First-principles data

## trigonal Ba3NiPt5 [P-3m1, trigonal]
r2SCAN results
magnetic moment per atom: 0.00 μB/atom